GaBiTe2 (R-3m), (10-10) surface, 3.8 Å film by PBEsol → calculated band gap 0.00 eV
Y4C2Te(11-20) (R-3m, #166), t_film = 9.2 Å by vdW-DF3-opt1 → calculated band gap 0.00 eV
BaAlSnH (P3m1, #156) by HISS → calculated band gap 1.24 eV
AuAl8 (I4/mmm) by GAM → calculated band gap 0.00 eV
MgF2 (Pbcn), (010) surface, 8.3 Å film by HSE06 → calculated band gap 8.58 eV [experiment: bulk MgF2 (P42/mnm): band gap 12.0 eV]
GaBN2 (P-4m2, #115) by PBEsol → calculated band gap 3.01 eV
La2RuAlO6(11-20) (R-3, #148), t_film = 5.5 Å by HSE06 → calculated band gap 2.82 eV
V3C (Pmmn), (100) surface, 6.2 Å film by PBEsol → calculated band gap 0.00 eV